DFT results

According to scalar-relativistic r2SCAN, an isolated pair of neutral Si and Te atoms (lowest electronic state found, classical scattering by the repulsive part of the potential, Te striking Si at rest, by laboratory energy) (remark: not checked against measurements) has a nuclear contribution to the stopping cross section at 554 eV of 683 eV Å², a nuclear contribution to the stopping cross section at 1663 eV of 1210 eV Å², a nuclear contribution to the stopping cross section at 5543 eV of 2070 eV Å² and a nuclear contribution to the stopping cross section at 16630 eV of 2940 eV Å².
At the RPBE//r2SCAN+rVV10 level, the etch step (*O)2HfF2 + HF(g) → (*O)HfF3 + *OH (HF breaking the Hf-O back bond; once the site has reacted with 1 HF; Hf in place of the reacting Si atom; the site also has a dative bond to *OH) on α-cristobalite SiO2(101) with 4.9 single silanols per nm² (1.63 nm² cell) (remark: r2SCAN+rVV10 missed its lab check on barriers; the saddle covers only part of the step) shows a barrier height ΔE‡ above the adsorbed pre-reaction complex of 0.10 eV, a saddle-point energy relative to the separated-reactant asymptote of -0.06 eV, a reverse activation energy from an intermediate of 0.31 eV and an overall activation energy (maximum energy increase from any state to any subsequent state) of 0.25 eV.